Relaxed structures from a DFT study of a Ga dangling bond (backed by three N) near the interface of Al2SiO5 on GaN(0001)

They can include metastable forms and reference structures, such as a clean host or a free molecule. Learned potentials proposed many of the starting structures, and made any amorphous part.

A reaction's end (Al30Ga75H6N75O76Si15), relaxed in r2SCAN:
277
Lattice="11.4785 0 0 -0.4415 11.47 0 0.5053 -0.5656 23.5528" pbc="T T T"
N 3.587 0.915 0.027
N 7.238 8.597 0.035
N 0.997 10.127 0.039
N 0.468 1.656 0.061
N 2.695 3.956 0.085
N 8.075 5.546 0.074
N 10.285 7.839 0.063
N 9.383 10.864 0.075
Ga 8.46 0.718 0.495
Ga 5.384 1.488 0.494
Ga 7.57 3.726 0.546
Ga 3.638 7.524 0.535
Ga 10.686 2.997 0.647
Ga 4.507 4.509 0.579
Ga 1.419 5.289 0.63
Ga 9.876 5.997 0.61
Ga 6.694 6.819 0.619
Ga 5.85 9.822 0.558
Ga 2.82 10.546 0.589
Ga 2.244 2.184 0.688
Ga 0.588 8.322 0.656
Ga 8.935 9.073 0.718
Ga -0.33 11.37 0.716
N 8.472 0.679 2.477
N 5.396 1.437 2.475
N 7.597 3.733 2.513
N 3.616 7.552 2.532
N 5.848 9.871 2.525
N 2.294 2.184 2.612
N 10.69 2.972 2.592
N 4.51 4.491 2.55
N 1.427 5.287 2.582
N 9.826 6.031 2.568
N 6.723 6.802 2.578
N 0.563 8.323 2.589
N 8.947 9.091 2.635
N 2.759 10.608 2.552
N -0.344 11.369 2.634
Ga 6.715 0.178 3.163
Ga 3.645 0.915 3.193
Ga 0.529 1.692 3.245
Ga 8.91 2.46 3.169
Ga 5.832 3.221 3.159
Ga 2.751 3.989 3.192
Ga 11.143 4.76 3.214
Ga 8.046 5.518 3.178
Ga 4.946 6.28 3.169
Ga 1.885 7.054 3.234
Ga 10.274 7.808 3.229
Ga 7.156 8.585 3.202
Ga 4.081 9.33 3.174
Ga 1.006 10.105 3.234
Ga 9.351 10.888 3.222
N 6.719 0.173 5.125
N 8.924 2.456 5.125
N 5.833 3.222 5.119
N 8.049 5.516 5.138
N 4.945 6.283 5.129
N 4.072 9.341 5.139
N 3.631 0.921 5.152
N 0.539 1.688 5.19
N 2.743 3.982 5.151
N 11.144 4.752 5.162
N 1.869 7.056 5.181
N 10.269 7.82 5.176
N 7.157 8.586 5.156
N 0.99 10.11 5.182
N 9.365 10.882 5.169
Ga 11.577 -0.098 5.822
Ga 8.481 0.683 5.785
Ga 5.393 1.446 5.773
Ga 2.312 2.202 5.806
Ga 10.687 2.968 5.781
Ga 7.598 3.727 5.76
Ga 4.51 4.502 5.768
Ga 1.434 5.265 5.793
Ga 9.817 6.03 5.778
Ga 6.707 6.791 5.761
Ga 3.643 7.561 5.798
Ga 0.554 8.333 5.83
Ga 8.926 9.089 5.793
Ga 5.828 9.859 5.785
Ga 2.757 10.609 5.816
N 8.492 0.683 7.734
N 5.381 1.451 7.721
N 10.695 2.966 7.732
N 7.599 3.721 7.714
N 4.501 4.505 7.723
N 1.438 5.271 7.741
N 9.828 6.031 7.724
N 6.701 6.787 7.71
N 3.642 7.558 7.747
N 8.931 9.083 7.75
N 5.821 9.861 7.741
N 11.572 -0.103 7.785
N 2.306 2.198 7.775
N 0.561 8.349 7.787
N 2.747 10.605 7.781
Ga 6.716 0.187 8.343
Ga 11.154 4.747 8.347
Ga 8.044 5.521 8.301
Ga 7.149 8.569 8.349
Ga 3.639 0.913 8.402
Ga 0.526 1.688 8.387
Ga 8.935 2.466 8.372
Ga 5.819 3.238 8.354
Ga 2.751 3.998 8.391
Ga 4.943 6.274 8.398
Ga 1.885 7.054 8.396
Ga 10.271 7.813 8.38
Ga 4.066 9.322 8.433
Ga 9.351 10.868 8.402
Ga 0.991 10.13 8.472
N 8.056 5.525 10.225
N 6.711 0.215 10.27
N 8.949 2.482 10.337
N 5.805 3.252 10.3
N 11.176 4.737 10.292
N 1.888 7.055 10.334
N 10.297 7.792 10.336
N 7.135 8.553 10.286
N 3.637 0.905 10.367
N 0.51 1.682 10.351
N 2.737 4 10.366
N 4.938 6.254 10.359
N 4.064 9.295 10.393
N 9.315 10.867 10.368
N 0.982 10.165 10.486
Ga 9.817 5.99 10.843
Ga 5.397 1.454 10.928
Ga 2.293 2.194 10.883
Ga 7.587 3.771 10.855
Ga 6.719 6.766 10.89
Ga 5.844 9.872 10.898
Ga 11.487 -0.073 11.034
Ga 8.443 0.703 10.959
Ga 10.706 2.991 10.976
Ga 4.5 4.501 11.038
Ga 1.427 5.298 10.954
Ga 0.586 8.325 10.976
Ga 8.896 9.038 10.962
Ga 3.639 7.515 11.116
Ga 2.817 10.595 11.133
H 8.936 8.878 12.473
O 9.718 5.37 12.629
O 6.051 10.295 12.611
O 2.273 2.049 12.748
O 7.498 3.772 12.705
O 6.863 6.391 12.681
O 8.366 1.051 12.834
O 5.447 1.784 12.792
O 1.068 8.321 12.79
O 11.107 0.337 12.894
O 11.166 3.097 12.874
O 4.167 4.17 12.907
O 1.128 5.514 12.853
O 3.558 7.058 12.889
H 10.11 7.739 12.878
O 3.348 10.55 12.901
H 10.58 7.203 13.047
Al 7.099 2.194 13.416
Al 0.656 1.719 13.51
Al 11.145 4.758 13.48
Al 8.15 5.332 13.489
Al 3.89 2.272 13.604
Al 2.121 6.706 13.787
Al 9.535 0.155 13.894
Si 6.455 10.063 14.116
O 8.135 10.098 14.08
Si 0.582 8.934 14.222
Al 6.424 7.057 14.296
Si 4.283 4.812 14.431
Si 2.932 10.868 14.412
O 10.534 9.157 14.541
O 1.398 10.294 14.489
O 8.212 7.077 14.573
O 3.518 0.966 14.724
O 5.944 8.639 14.657
O 5.577 5.63 14.835
O 8.645 4.492 14.947
Al 8.896 8.674 14.888
O 7.116 2.369 15.084
O 4.112 3.3 15.13
O 2.94 5.543 15.081
O 1.084 7.574 15.081
O 6.451 -0.28 15.151
O 0.806 1.689 15.184
O 11.142 5.234 15.236
O 9.737 0.758 15.468
O 3.58 10.302 15.867
Si 9.726 4.759 16.033
Al 11.553 6.753 16.453
O 8.638 9.174 16.482
Al 1.063 0.816 16.588
Si 6.679 2.436 16.578
Al 5.625 -0.375 16.666
Al 3.647 2.366 16.694
O 5.318 1.514 16.848
O 10.087 3.367 16.851
O 1.734 3.525 16.928
Al 2.768 5.028 16.944
O 0.76 10.572 16.904
Al 9.495 1.381 17.008
O 9.704 6.117 16.967
O 6.594 3.889 17.219
O 2.686 0.982 17.318
O 1.463 6.183 17.401
O 11.155 8.142 17.443
Al 2.661 10.644 17.415
O 7.78 1.606 17.531
Al 11.7 3.25 17.695
O 3.983 3.857 17.732
O 3.894 6.601 17.678
O 6.715 6.785 17.727
O 6.533 10.131 17.763
O 11.3 1.394 17.883
Si 8.144 9.695 17.871
Si 0.395 9.419 18.001
O 9.364 -0.287 18.249
Al 8.428 6.745 18.243
O 2.033 9.052 18.205
O 4.215 10.814 18.237
Al 2.418 7.316 18.439
Si 5.32 6.889 18.512
Al 5.533 4.061 18.586
O 8.416 8.444 18.882
O 11.309 4.108 19.155
Al 5.441 10.053 19.224
O 11.245 10.197 19.234
Al 10.747 0.151 19.259
O 8.819 5.311 19.275
O 4.964 8.294 19.27
Al 7.538 1.72 19.388
O 9.161 2.542 19.448
O 5.375 5.571 19.538
O 6.193 2.805 19.635
Si 9.755 4.089 19.663
O 7.095 0.07 19.968
O 2.069 6.945 20.041
O 10.681 0.898 20.91
O 5.356 10.008 21.085
O 1.751 -0.378 21.305
O 7.664 1.968 21.342
O 1.414 2.558 21.307
O 10.121 3.811 21.291
O 2.328 4.714 21.306
O 9.393 7.285 21.299
O 6.356 7.482 21.338
O 4.607 2.599 21.415
O 2.929 9.031 21.357
O 8.048 9.849 21.35
Al 9.435 2.138 21.539
Si 6.238 2.924 21.509
O 6.697 4.467 21.494
Al 5.668 5.862 21.496
O 0.292 6.017 21.471
Si 2.416 6.343 21.489
O 4.051 6.668 21.498
Al 4.609 8.423 21.526
O 0.235 8.638 21.451
Si 6.759 10.793 21.481
Al 0.462 4.223 21.572
Al 7.934 8.127 21.68
Al 0.831 0.981 21.76
Al 3.048 3.193 21.791
Si 1.523 9.583 21.816
Si 10.878 7.306 21.86
H 4.042 0.351 22.56
H 8.543 4.994 22.607
H 9.891 10.221 22.608
N 7.179 -0.349 23.254
N 9.467 1.927 23.432
N 6.314 2.683 23.416
N 2.316 6.513 23.368
N 11.693 4.162 23.513
N 5.474 5.707 23.525
N 4.631 8.727 23.492

A reaction's end (Al30Ga75H6N75O76Si15), relaxed in HSE06:
277
Lattice="11.4785 0 0 -0.4415 11.47 0 0.5053 -0.5656 23.5528" pbc="T T T"
N 3.582 0.931 0.038
N 0.464 1.67 0.072
N 2.692 3.969 0.097
N 8.07 5.557 0.086
N 10.279 7.852 0.075
N 7.232 8.608 0.057
N 0.989 10.141 0.054
N 9.376 10.876 0.085
Ga 8.454 0.73 0.5
Ga 5.38 1.5 0.497
Ga 3.631 7.541 0.537
Ga 7.568 3.737 0.552
Ga 4.505 4.52 0.585
Ga 1.414 5.303 0.633
Ga 9.87 6.01 0.618
Ga 6.689 6.828 0.631
Ga 5.843 9.838 0.566
Ga 2.813 10.562 0.598
Ga 2.239 2.199 0.697
Ga 10.682 3.01 0.652
Ga 0.582 8.336 0.664
Ga 8.932 9.086 0.73
Ga -0.337 11.385 0.725
N 8.466 0.692 2.483
N 5.393 1.449 2.48
N 7.594 3.743 2.519
N 3.611 7.565 2.535
N 5.842 9.885 2.532
N 2.288 2.196 2.621
N 10.685 2.984 2.598
N 4.506 4.501 2.555
N 1.423 5.299 2.585
N 9.822 6.043 2.575
N 6.718 6.812 2.587
N 0.558 8.337 2.596
N 8.943 9.104 2.645
N 2.752 10.622 2.56
N -0.351 11.382 2.642
Ga 6.711 0.191 3.169
Ga 3.641 0.928 3.198
Ga 8.906 2.47 3.176
Ga 5.829 3.231 3.163
Ga 2.746 4.001 3.195
Ga 11.139 4.771 3.217
Ga 8.042 5.527 3.183
Ga 4.94 6.292 3.17
Ga 1.881 7.066 3.235
Ga 10.27 7.82 3.235
Ga 7.151 8.597 3.205
Ga 4.075 9.343 3.177
Ga 0.999 10.119 3.24
Ga 9.345 10.902 3.229
Ga 0.523 1.704 3.254
N 6.716 0.187 5.131
N 8.919 2.465 5.133
N 5.83 3.232 5.123
N 8.046 5.525 5.14
N 4.941 6.292 5.129
N 4.066 9.353 5.141
N 3.628 0.933 5.157
N 0.533 1.697 5.2
N 2.739 3.991 5.154
N 11.14 4.763 5.162
N 1.865 7.065 5.18
N 10.265 7.832 5.181
N 7.153 8.597 5.158
N 0.983 10.124 5.189
N 9.36 10.894 5.175
Ga 11.568 -0.088 5.833
Ga 8.478 0.692 5.795
Ga 5.388 1.458 5.778
Ga 2.308 2.212 5.809
Ga 10.681 2.981 5.786
Ga 7.594 3.738 5.764
Ga 4.506 4.511 5.767
Ga 1.429 5.274 5.794
Ga 9.814 6.04 5.777
Ga 6.704 6.799 5.758
Ga 3.64 7.57 5.793
Ga 0.552 8.344 5.828
Ga 8.921 9.102 5.794
Ga 5.823 9.871 5.781
Ga 2.751 10.621 5.819
N 8.49 0.689 7.747
N 5.376 1.463 7.727
N 10.688 2.982 7.736
N 7.596 3.733 7.719
N 4.498 4.509 7.719
N 1.432 5.277 7.741
N 9.828 6.044 7.721
N 6.698 6.793 7.706
N 3.641 7.564 7.739
N 8.924 9.094 7.749
N 5.816 9.874 7.732
N 11.559 -0.095 7.801
N 2.301 2.205 7.778
N 0.564 8.359 7.782
N 2.741 10.616 7.785
Ga 6.708 0.196 8.343
Ga 8.047 5.535 8.301
Ga 7.139 8.578 8.336
Ga 3.634 0.923 8.407
Ga 0.516 1.703 8.385
Ga 8.931 2.476 8.375
Ga 5.817 3.249 8.358
Ga 2.749 4.007 8.387
Ga 11.148 4.763 8.355
Ga 4.941 6.278 8.39
Ga 1.886 7.059 8.389
Ga 10.272 7.829 8.366
Ga 4.065 9.328 8.421
Ga 9.338 10.867 8.427
Ga 0.985 10.137 8.474
N 8.07 5.546 10.226
N 6.699 0.224 10.269
N 0.495 1.707 10.346
N 8.944 2.49 10.338
N 5.811 3.264 10.306
N 11.163 4.762 10.305
N 4.936 6.249 10.345
N 1.896 7.053 10.322
N 10.307 7.823 10.308
N 7.11 8.559 10.265
N 3.629 0.915 10.381
N 2.737 4.007 10.354
N 4.064 9.297 10.374
N 9.292 10.849 10.415
N 0.97 10.173 10.491
Ga 9.824 6.045 10.845
Ga 5.395 1.469 10.931
Ga 2.28 2.21 10.879
Ga 7.593 3.795 10.851
Ga 6.711 6.772 10.878
Ga 5.835 9.88 10.893
Ga 11.472 -0.039 11.027
Ga 8.425 0.714 10.963
Ga 10.693 3.018 10.981
Ga 4.494 4.503 11.042
Ga 1.429 5.298 10.962
Ga 0.59 8.32 10.962
Ga 8.865 8.997 10.97
Ga 3.644 7.514 11.1
Ga 2.807 10.588 11.104
H 8.835 8.511 12.444
H 10.424 9.393 12.615
O 6.077 10.301 12.607
O 2.22 2.117 12.738
O 7.561 3.831 12.7
O 9.788 5.697 12.687
O 6.846 6.404 12.662
H 10.882 9.977 12.712
O 8.313 1.087 12.833
O 5.443 1.802 12.795
O 0.99 8.087 12.778
O 11.053 0.489 12.888
O 11.097 3.203 12.88
O 4.168 4.138 12.913
O 1.205 5.431 12.866
O 3.614 7.043 12.873
O 3.274 10.383 12.874
Al 7.09 2.27 13.413
Al 0.61 1.839 13.522
Al 11.131 4.871 13.491
Al 8.195 5.426 13.503
Al 3.849 2.216 13.595
Al 2.209 6.619 13.779
Al 9.491 0.242 13.89
O 8.233 10.076 14.012
Si 6.525 10.059 14.096
Si 0.592 8.71 14.219
Al 6.346 7.024 14.263
Si 4.302 4.723 14.447
O 1.278 10.157 14.422
Si 2.829 10.76 14.358
O 3.405 0.858 14.599
O 8.106 6.995 14.629
O 6.003 8.641 14.634
O 10.569 8.487 14.68
O 8.826 4.465 14.844
O 5.581 5.567 14.828
Al 8.852 8.569 14.888
O 7.116 2.414 15.084
O 4.105 3.21 15.129
O 2.985 5.473 15.1
O 1.333 7.527 15.115
O 6.534 -0.302 15.157
O 0.783 1.743 15.193
O 11.211 5.303 15.264
O 9.721 0.787 15.473
O 3.547 10.272 15.81
Si 9.787 4.791 16.027
Al 0.12 6.816 16.392
O 8.636 9.262 16.418
Al 5.637 -0.378 16.627
Al 1.09 0.857 16.578
Si 6.688 2.441 16.581
O 5.327 1.514 16.828
Al 3.654 2.414 16.762
O 10.131 3.412 16.865
O 9.677 6.139 16.948
O 0.786 10.604 16.877
Al 9.508 1.38 17.025
O 1.79 3.513 16.983
Al 2.785 5.056 16.965
O 6.612 3.889 17.23
O 2.719 0.991 17.294
O 1.459 6.184 17.411
O 11.204 8.161 17.441
Al 2.676 10.645 17.367
O 7.792 1.622 17.537
Al 0.248 3.27 17.709
O 4.025 3.9 17.741
O 3.887 6.619 17.705
O 6.707 6.777 17.76
Si 8.163 9.711 17.837
O 6.554 10.14 17.77
O 11.318 1.412 17.881
Si 0.422 9.452 17.982
O 9.385 -0.27 18.239
Al 8.434 6.734 18.23
O 2.05 9.077 18.193
O 4.234 10.8 18.18
Al 2.395 7.33 18.444
Si 5.314 6.902 18.538
Al 5.571 4.094 18.602
O 8.457 8.446 18.813
O 11.333 4.101 19.183
Al 5.449 10.063 19.21
O 11.276 10.234 19.21
Al 10.764 0.174 19.256
O 8.845 5.312 19.273
O 4.972 8.311 19.283
Al 7.545 1.738 19.399
O 9.175 2.546 19.452
O 6.201 2.825 19.647
O 5.369 5.589 19.563
Si 9.773 4.091 19.665
O 7.099 0.089 19.98
O 2.066 6.968 20.052
O 10.69 0.913 20.91
O 5.344 10.029 21.075
O 1.746 -0.366 21.326
O 7.668 1.995 21.346
O 1.422 2.574 21.324
O 10.125 3.821 21.295
O 2.321 4.734 21.32
O 9.388 7.308 21.318
O 4.609 2.633 21.421
O 6.345 7.498 21.362
O 2.919 9.043 21.38
O 8.028 9.846 21.352
Al 9.439 2.151 21.543
Si 6.24 2.946 21.518
O 6.689 4.489 21.509
Al 5.656 5.88 21.519
O 0.295 6.039 21.487
Si 2.404 6.364 21.5
O 4.041 6.686 21.513
Al 4.602 8.442 21.535
O 0.226 8.657 21.468
Si 6.749 10.798 21.481
Al 0.463 4.239 21.581
Al 7.923 8.133 21.712
Al 0.833 0.999 21.771
Al 3.05 3.217 21.805
Si 1.515 9.597 21.833
Si 10.873 7.324 21.873
H 4.032 0.366 22.573
H 8.535 5.004 22.62
H 9.887 10.23 22.622
N 7.174 -0.338 23.254
N 9.464 1.937 23.437
N 6.313 2.695 23.422
N 2.31 6.529 23.378
N 11.687 4.176 23.522
N 5.468 5.721 23.54
N 4.625 8.747 23.502

A reaction's end (Al30Ga75H6N75O76Si15), relaxed in HSE06:
277
Lattice="11.4785 0 0 -0.4415 11.47 0 0.5053 -0.5656 23.5528" pbc="T T T"
N 3.59 0.935 0.037
N 0.472 1.673 0.065
N 2.701 3.974 0.099
N 8.079 5.564 0.083
N 10.286 7.856 0.077
N 7.239 8.613 0.053
N 0.998 10.146 0.051
N 9.382 10.882 0.082
Ga 8.46 0.737 0.495
Ga 5.387 1.504 0.499
Ga 7.575 3.744 0.547
Ga 3.641 7.544 0.546
Ga 10.688 3.012 0.647
Ga 4.513 4.526 0.59
Ga 1.425 5.308 0.641
Ga 9.876 6.017 0.624
Ga 6.698 6.835 0.633
Ga 5.851 9.842 0.565
Ga 2.822 10.566 0.597
Ga 2.247 2.203 0.696
Ga 0.589 8.342 0.664
Ga 8.937 9.093 0.727
Ga -0.33 11.391 0.721
N 8.473 0.706 2.479
N 5.401 1.462 2.48
N 7.601 3.76 2.516
N 3.623 7.577 2.543
N 5.852 9.895 2.529
N 2.3 2.209 2.618
N 10.694 2.998 2.591
N 4.516 4.516 2.561
N 1.433 5.312 2.59
N 9.829 6.056 2.579
N 6.727 6.827 2.588
N 0.568 8.347 2.595
N 8.951 9.116 2.642
N 2.766 10.633 2.558
N -0.339 11.395 2.637
Ga 6.716 0.202 3.166
Ga 3.65 0.941 3.198
Ga 0.534 1.721 3.244
Ga 8.914 2.489 3.167
Ga 5.839 3.245 3.165
Ga 2.757 4.014 3.199
Ga 11.148 4.785 3.217
Ga 8.048 5.544 3.189
Ga 4.953 6.306 3.181
Ga 1.891 7.079 3.239
Ga 10.279 7.833 3.235
Ga 7.16 8.61 3.208
Ga 4.088 9.356 3.183
Ga 1.013 10.13 3.233
Ga 9.354 10.916 3.221
N 6.718 0.201 5.126
N 8.929 2.498 5.12
N 5.839 3.252 5.125
N 8.051 5.553 5.148
N 4.959 6.315 5.143
N 4.085 9.372 5.149
N 3.637 0.952 5.156
N 0.548 1.726 5.185
N 2.753 4.014 5.157
N 11.15 4.785 5.162
N 1.878 7.085 5.184
N 10.275 7.851 5.18
N 7.165 8.617 5.16
N 1.002 10.138 5.177
N 9.37 10.917 5.166
Ga 11.592 -0.062 5.802
Ga 8.479 0.725 5.765
Ga 5.397 1.477 5.777
Ga 2.32 2.234 5.808
Ga 10.693 3.002 5.78
Ga 7.601 3.765 5.765
Ga 4.519 4.535 5.776
Ga 1.439 5.294 5.796
Ga 9.823 6.06 5.78
Ga 6.717 6.832 5.785
Ga 3.652 7.59 5.802
Ga 0.563 8.363 5.826
Ga 8.932 9.122 5.79
Ga 5.842 9.887 5.798
Ga 2.766 10.639 5.819
N 8.481 0.742 7.701
N 5.385 1.488 7.727
N 10.702 3.006 7.73
N 7.6 3.77 7.719
N 4.512 4.544 7.73
N 1.442 5.301 7.744
N 9.833 6.065 7.723
N 6.718 6.844 7.745
N 3.653 7.588 7.747
N 8.944 9.13 7.744
N 11.598 -0.058 7.752
N 2.317 2.234 7.776
N 0.571 8.38 7.78
N 5.846 9.889 7.76
N 2.76 10.636 7.783
Ga 6.722 0.225 8.339
Ga 8.054 5.564 8.317
Ga 9.363 10.943 8.33
Ga 3.643 0.945 8.406
Ga 0.534 1.727 8.381
Ga 8.938 2.513 8.36
Ga 5.825 3.274 8.362
Ga 2.761 4.033 8.392
Ga 11.158 4.787 8.355
Ga 4.955 6.312 8.411
Ga 1.896 7.084 8.391
Ga 10.278 7.85 8.364
Ga 7.188 8.621 8.404
Ga 4.083 9.351 8.43
Ga 0.994 10.163 8.457
N 8.068 5.572 10.247
N 9.329 11.012 10.243
N 6.716 0.254 10.267
N 0.518 1.727 10.341
N 8.95 2.547 10.322
N 5.811 3.288 10.311
N 11.171 4.784 10.305
N 1.9 7.082 10.324
N 10.301 7.828 10.308
N 3.638 0.933 10.379
N 2.748 4.035 10.361
N 4.957 6.293 10.373
N 7.228 8.625 10.387
N 4.092 9.319 10.381
N 0.975 10.191 10.467
Ga 8.452 0.77 10.913
Ga 5.401 1.488 10.928
Ga 2.291 2.232 10.883
Ga 7.59 3.816 10.858
Ga 9.825 6.05 10.859
Ga 6.736 6.81 10.912
Ga 0.578 8.35 10.944
Ga 9.037 9.202 10.942
Ga 5.863 9.918 10.917
Ga 11.481 -0.033 11.022
Ga 10.71 3.03 10.964
Ga 1.434 5.327 10.957
Ga 4.502 4.533 11.052
Ga 3.64 7.546 11.119
Ga 2.812 10.604 11.098
H 9.758 9.594 12.286
H 8.395 7.672 12.62
H 9.117 7.851 12.625
O 5.94 10.346 12.642
O 2.223 2.088 12.742
O 7.554 3.782 12.709
O 9.764 5.612 12.703
O 6.823 6.361 12.703
O 8.341 1.03 12.806
O 5.443 1.792 12.796
O 0.921 8.157 12.752
O 11.086 0.394 12.875
O 11.108 3.155 12.871
O 4.15 4.138 12.914
O 1.174 5.447 12.859
O 3.554 7.058 12.887
O 3.221 10.377 12.875
Al 7.107 2.204 13.409
Al 0.604 1.775 13.509
Al 11.134 4.817 13.488
Al 8.165 5.354 13.53
Al 3.848 2.192 13.597
Al 9.5 0.095 13.833
Al 2.155 6.625 13.795
O 8.116 9.975 13.973
Si 6.429 10.02 14.101
Si 0.513 8.76 14.188
Al 6.314 6.975 14.318
Si 2.812 10.746 14.369
Si 4.254 4.709 14.45
O 10.455 8.705 14.511
O 1.269 10.157 14.46
O 3.414 0.843 14.617
O 5.907 8.59 14.608
O 8.065 6.95 14.707
O 8.761 4.421 14.888
O 5.535 5.531 14.864
Al 8.787 8.552 14.904
O 7.104 2.349 15.081
O 4.064 3.197 15.13
O 2.938 5.471 15.102
O 1.17 7.505 15.079
O 6.501 -0.35 15.191
O 0.754 1.707 15.187
O 11.186 5.231 15.264
O 9.699 0.664 15.426
O 3.525 10.249 15.825
Si 9.766 4.728 16.033
Al 0.096 6.738 16.429
O 8.597 9.232 16.433
Al 5.599 -0.4 16.649
Al 1.073 0.812 16.563
Si 6.678 2.406 16.579
O 5.309 1.491 16.84
Al 3.629 2.386 16.76
O 10.108 3.335 16.84
O 0.765 10.57 16.89
Al 9.487 1.291 16.97
O 1.773 3.483 16.975
Al 2.771 5.023 16.971
O 9.694 6.083 16.96
O 6.599 3.857 17.221
O 2.695 0.961 17.292
O 1.46 6.164 17.421
O 11.162 8.136 17.395
Al 2.646 10.613 17.378
O 7.792 1.593 17.532
Al 11.703 3.213 17.684
O 4.009 3.872 17.744
O 3.886 6.594 17.702
O 6.702 6.756 17.758
O 6.529 10.112 17.792
O 11.298 1.36 17.863
Si 8.135 9.681 17.855
Si 0.39 9.408 17.975
O 9.367 -0.303 18.234
Al 8.427 6.709 18.234
O 2.019 9.036 18.191
O 4.201 10.774 18.2
Si 5.309 6.881 18.54
Al 2.406 7.307 18.452
Al 5.561 4.071 18.596
O 8.446 8.417 18.827
O 11.313 4.086 19.13
Al 5.426 10.043 19.223
O 11.239 10.18 19.208
Al 10.752 0.139 19.25
O 8.835 5.297 19.281
O 4.957 8.287 19.286
Al 7.541 1.726 19.396
O 9.162 2.538 19.479
O 6.2 2.813 19.647
O 5.365 5.567 19.561
Si 9.775 4.08 19.66
O 7.088 0.083 19.98
O 2.07 6.956 20.059
O 10.693 0.899 20.898
O 5.347 10.016 21.08
O 1.745 -0.372 21.311
O 1.424 2.574 21.326
O 10.149 3.815 21.287
O 2.324 4.731 21.331
O 9.394 7.306 21.319
O 8.031 9.847 21.347
O 7.662 1.978 21.355
O 4.611 2.623 21.424
O 6.352 7.49 21.358
O 2.925 9.037 21.379
Al 9.439 2.147 21.525
Si 6.243 2.938 21.521
O 6.693 4.48 21.51
Al 5.663 5.872 21.522
O 0.297 6.034 21.491
Si 2.412 6.36 21.509
O 4.048 6.678 21.517
Al 4.606 8.431 21.543
O 0.235 8.652 21.47
Si 6.75 10.797 21.48
Al 0.471 4.239 21.606
Al 7.929 8.133 21.706
Al 0.835 0.995 21.762
Al 3.054 3.214 21.808
Si 1.521 9.595 21.83
Si 10.878 7.321 21.876
H 4.043 0.372 22.572
H 8.547 5.015 22.618
H 9.893 10.236 22.619
N 7.178 -0.338 23.253
N 9.47 1.942 23.427
N 6.317 2.699 23.426
N 2.318 6.532 23.383
N 11.695 4.182 23.534
N 5.477 5.725 23.543
N 4.632 8.746 23.504
